Computed values

We ran r2SCAN meta-GGA on a hydrogen interstitial in quartz (SiO2) (space group P3_221) (charge -1, atom: Si with 1 H at 1.51 Å and 4 O at 1.67 to 1.75 Å, 1.5 Å from the defect) and found that its Si Bader charge q (ground state) is 3.15 e and its defect-induced change in the Bader charge on silicon is -0.08 e. We ran r2SCAN on r2SCAN+rVV10 geometries on a surface Si atom (bonded to 3 Si, and to C of the adsorbate; 1.9 Å below the adsorbate-free surface's top heavy atom) beside reacted AlEt3 (split into C4H10AlCl (with Cl from the slab, with no bond to the surface) and C2H5 (on Si)) on Cl-terminated Si(100)-(2×1) (one Cl per dimer atom) (0.85 nm⁻² coverage) (remark: other products may be lower) and found that its ground-state q_Bader(Si) is 0.92 e and its Q_Bader of Si (final state, incl. core-hole charge) is -0.68 e.